First-principles data

amorphous HfO2 film surface with an areal OH density of 6.7/nm², inhibitor layer of diethyl disulfide (bound by Et2S2 → Et2S2*), surface cell area 1.19 nm² by rev-vdW-DF2//r2SCAN+rVV10 (remark: r2SCAN+rVV10 missed its lab check on layers' densities and losses; one more molecule would fit; one patch of a glass that a learned potential made; this layer may not form) -> differential reaction energy per molecule between coverages of 0 and 0.8 nm⁻² -1.08 eV, differential reaction energy per molecule between coverages of 0.8 and 1.7 nm⁻² -0.52 eV
clean Cu(110), inhibitor layer of butanethiol (bound by BuSH → C4H9S* + ½ H2), surface cell area 1.08 nm² by optB88-vdW//r2SCAN+rVV10 (remark: r2SCAN+rVV10 missed its lab check on layers' densities and losses) -> differential reaction energy per molecule between coverages of 0 and 0.9 nm⁻² -1.75 eV, differential reaction energy per molecule between coverages of 0.9 and 1.9 nm⁻² -1.91 eV, differential reaction energy per molecule between coverages of 1.9 and 2.8 nm⁻² -2.03 eV, differential reaction energy per molecule between coverages of 2.8 and 3.7 nm⁻² -1.74 eV, differential reaction energy per molecule between coverages of 3.7 and 4.6 nm⁻² -1.77 eV, differential reaction energy per molecule between coverages of 4.6 and 5.6 nm⁻² -1.08 eV
bare Ru(0001), inhibitor layer of pivalic acid (bound by tBuCOOH → C5H9O2* + ½ H2), 1.57 nm² cell by RPBE//r2SCAN+rVV10 (remark: r2SCAN+rVV10 missed its lab check on layers' densities and losses) -> differential reaction energy per molecule between coverages of 0 and 0.6 nm⁻² -0.54 eV, differential reaction energy per molecule between coverages of 0.6 and 1.3 nm⁻² -0.36 eV, differential reaction energy per molecule between coverages of 1.3 and 1.9 nm⁻² -0.18 eV, differential reaction energy per molecule between coverages of 1.9 and 2.5 nm⁻² -0.39 eV, differential reaction energy per molecule between coverages of 2.5 and 3.2 nm⁻² 0.89 eV, differential reaction energy per molecule between coverages of 3.2 and 3.8 nm⁻² 2.73 eV
clean W(110), inhibitor layer of pyrrole (bound by pyrrole → C4H4N* + ½ H2), surface cell area 1.48 nm² by r2SCAN+rVV10 (remark: this method missed its lab check on layers' densities and losses) -> differential reaction energy per molecule between coverages of 0 and 0.7 nm⁻² -2.07 eV, differential reaction energy per molecule between coverages of 0.7 and 1.3 nm⁻² -2.10 eV, differential reaction energy per molecule between coverages of 1.3 and 2 nm⁻² -1.99 eV, differential reaction energy per molecule between coverages of 2 and 2.7 nm⁻² -2.01 eV, differential reaction energy per molecule between coverages of 2.7 and 3.4 nm⁻² -0.55 eV, differential reaction energy per molecule between coverages of 3.4 and 4 nm⁻² -0.62 eV
amorphous Al2O3 film surface with an areal OH density of 7.2/nm², inhibitor layer of (dimethylamino)dimethyl(3,3,3-trifluoropropyl)silane (bound by SiMe2(C2H4CF3)(NMe2) + H* → SiC5H10F3* + C2H7N), surface cell area 1.11 nm² by ωB97M-V//r2SCAN+rVV10 (remark: r2SCAN+rVV10 missed its lab check on layers' densities and losses; one patch of a glass that a learned potential made; the slab has a lower form) -> differential reaction energy per molecule between coverages of 0 and 0.9 nm⁻² -1.33 eV, differential reaction energy per molecule between coverages of 0.9 and 1.8 nm⁻² -1.36 eV, differential reaction energy per molecule between coverages of 1.8 and 2.7 nm⁻² -0.91 eV
methylated a-SiO2 (SiOCH model) with 2.8 Si-CH3 and 1.4 OH per nm², inhibitor layer of 1,2,4-triazole (bound by triazole + OH* → C2H2N3* + H2O), surface cell area 1.45 nm² by ωB97M-V//r2SCAN+rVV10 (remark: r2SCAN+rVV10 missed its lab check on layers' densities and losses; another form might fill its gaps; one patch of a glass that a learned potential made; the slab may have a lower form; this layer may not form) -> differential reaction energy per molecule between coverages of 0 and 0.7 nm⁻² 0.29 eV, differential reaction energy per molecule between coverages of 0.7 and 1.4 nm⁻² 1.47 eV
bare Mo(110), ordered monolayer of the phosphonic acid C8H19O3P (R-PO(OH)2 → RPO3* + H2, R = octyl) by rev-vdW-DF2 (remark: not checked against measurements; a small difference, which magnifies errors) -> differential reaction energy per molecule from 3.58 to 4.09 molecules/nm² (negative = favorable) -3.3 eV, differential reaction energy per molecule from 4.09 to 4.77 molecules/nm² (negative = favorable) -3.3 eV
hydroxylated monoclinic ZrO2(-111), with 4.5 bridging OH per nm², inhibitor layer of (dimethylamino)trimethylsilane (bound by SiMe3(NMe2) + H* → SiC3H9* + C2H7N), 1.33 nm² cell by optB88-vdW//r2SCAN+rVV10 (remark: r2SCAN+rVV10 missed its lab check on layers' densities and losses) -> differential reaction energy per molecule between coverages of 0 and 0.8 nm⁻² -1.01 eV, differential reaction energy per molecule between coverages of 0.8 and 1.5 nm⁻² -1.10 eV, differential reaction energy per molecule between coverages of 1.5 and 2.3 nm⁻² -1.16 eV, differential reaction energy per molecule between coverages of 2.3 and 3 nm⁻² -1.00 eV, differential reaction energy per molecule between coverages of 3 and 3.8 nm⁻² 0.83 eV
bare TiN(100), inhibitor layer of butyltrihydroxysilane (bound by Si(nBu)(OH)3 → SiC4H11O3* + ½ H2), 1.78 nm² cell by optB88-vdW//r2SCAN+rVV10 (remark: r2SCAN+rVV10 missed its lab check on layers' densities and losses; its electronic state is in doubt) -> differential reaction energy per molecule between coverages of 0 and 0.6 nm⁻² -2.54 eV, differential reaction energy per molecule between coverages of 0.6 and 1.1 nm⁻² -3.25 eV, differential reaction energy per molecule between coverages of 1.1 and 1.7 nm⁻² -3.12 eV, differential reaction energy per molecule between coverages of 1.7 and 2.2 nm⁻² -3.18 eV, differential reaction energy per molecule between coverages of 2.2 and 3.4 nm⁻² -2.86 eV, differential reaction energy per molecule between coverages of 3.4 and 3.9 nm⁻² -3.08 eV
amorphous TiO2 film surface with an areal OH density of 4.1/nm², inhibitor layer of pyridine (bound by pyridine + H* → C5H6N*), surface cell area 1.46 nm² by optB88-vdW//r2SCAN+rVV10 (remark: r2SCAN+rVV10 missed its lab check on layers' densities and losses; one patch of a glass that a learned potential made) -> differential reaction energy per molecule between coverages of 0 and 0.7 nm⁻² -1.61 eV
Cu2O(100) with a bridging OH density of 5.6 nm⁻², as a model of the native oxide on Cu, inhibitor layer of aniline (bound by aniline + OH* → C6H6N* + H2O), surface cell area 1.43 nm² by optB88-vdW//r2SCAN+rVV10 (remark: r2SCAN+rVV10 missed its lab check on layers' densities and losses) -> differential reaction energy per molecule between coverages of 0 and 0.7 nm⁻² -0.31 eV, differential reaction energy per molecule between coverages of 0.7 and 1.4 nm⁻² -0.44 eV, differential reaction energy per molecule between coverages of 1.4 and 2.1 nm⁻² -0.48 eV, differential reaction energy per molecule between coverages of 2.1 and 2.8 nm⁻² -0.62 eV, differential reaction energy per molecule between coverages of 2.8 and 3.5 nm⁻² -0.46 eV, differential reaction energy per molecule between coverages of 3.5 and 4.2 nm⁻² -0.62 eV
wurtzite CoO(0001) with 5.7 bridging OH per nm² (a model of cobalt's native oxide), inhibitor layer of pyridine (bound by pyridine → pyridine*), 1.40 nm² cell by optB88-vdW//r2SCAN+rVV10 (remark: r2SCAN+rVV10 missed its lab check on layers' densities and losses; this layer may not form; this method nearly closes the oxide's gap) -> differential reaction energy per molecule between coverages of 0 and 0.7 nm⁻² -1.13 eV, differential reaction energy per molecule between coverages of 0.7 and 1.4 nm⁻² -1.21 eV, differential reaction energy per molecule between coverages of 1.4 and 2.1 nm⁻² -1.33 eV, differential reaction energy per molecule between coverages of 2.1 and 2.8 nm⁻² -1.52 eV, differential reaction energy per molecule between coverages of 2.8 and 3.6 nm⁻² -0.01 eV